First-principles data

Q: What does DFT-r2SCAN give for Li3CaTeI3 (Pm)?
A: The mean atomic volume is 33.7 Å3/atom.

Q: What does DFT-r2SCAN give for Sc3FeC4 (Immm) (no spin)?
A: The enthalpy of formation is -0.48 eV/atom.

Q: What does DFT-r2SCAN give for Li4Mg3HgHf2O10 (C2)?
A: The magnetic moment per atom is 0.00 μB per atom.

Task: estimate the r2SCAN+U+rVV10 result for FeTa2O6 (P42/mnm).
Answer: B0 211 GPa